First-principles data

WC gives a (100) slab of Rh$_{2}$Ge (≈11 Å thick, Rh → Co substitution at the outermost Rh sites) a magnetic moment of 0.2 μB per atom.